Calculated properties

MgAl2GeN4 (space group I-42m) by N12 => minimum optical phonon frequency ω_min at the Γ point (imaginary modes negative) 293.2 cm⁻¹, ⟨ε∞⟩ 4.673, polarization-averaged long-wavelength refractive index 2.162, extraordinary minus ordinary refractive index 0.050
In2Ni (space group P4/mmm) by SevenNet-0 (machine-learned potential) => formation energy from the elements -0.1 eV per atom